Computed values

Within PBEsol, O on Sb's site in AlSb (F-43m) (charge -1, O relaxed off the site) is found to have a length of each of the 2 shortest O–Al contacts, counting neighbors of O and of its unrelaxed position of 1.87 Å, an O–Al bond-stretching force constant k (2 closest Al among the neighbours of O and of its original site) of 6.3 eV/Å², an oxygen–aluminum separation (3rd closest Al atom neighbouring O or its initial position) of 1.96 Å, an O–Al bond-stretching force constant (3rd closest Al atom among the neighbours of O and of its original site) of 2.8 eV/Å², an O–Al distance (4th nearest Al among the neighbors of O and of its original site) of 3.28 Å and a stretching constant k(O–Al) for the 4th nearest Al among atoms neighboring O or its starting site of 0.3 eV/Å².
Interstitial O in zinc-blende AlAs (F-43m) (neutral) was studied in r2SCAN, where its d(O–Al) to the closest Al atom equals 1.69 Å, its d(O–As) to the closest As atom equals 1.77 Å, its distance between O and its 2nd closest neighboring As atom equals 3.01 Å, its distance between O and its 2nd closest neighboring Al atom equals 3.04 Å and its d(O–Al) for the 3rd nearest Al atom equals 3.11 Å.
Within PBEsol, O at an interstitial site in aluminum nitride (AlN) (charge -2) is found to have an O–Al interatomic distance (3 closest Al neighbours) of 1.81 Å, a harmonic oxygen–aluminum stretch constant for the 3 closest aluminum atoms of 9.6 eV/Å², an O–N interatomic distance (3 closest N neighbours) of 2.33 Å, a harmonic oxygen–nitrogen stretch constant for the 3 closest nitrogen atoms of 8.6 eV/Å², a 4th to 6th shortest O–N interatomic distance of 2.41 Å and a k$_{stretch}$(O–N) for the 4th–6th nearest N of 6.6 eV/Å².
Within r2SCAN, alpha-aluminium oxide is found to have an O–Al interatomic distance (2 closest Al neighbours) of 1.85 Å, a harmonic oxygen–aluminum stretch constant for the 2 closest aluminum atoms of 6.7 eV/Å², an interatomic distance r(O–Al) to the 3rd through 4th closest Al atoms of 1.97 Å and a k$_{stretch}$(O–Al) for the 3rd–4th nearest Al of 1.5 eV/Å².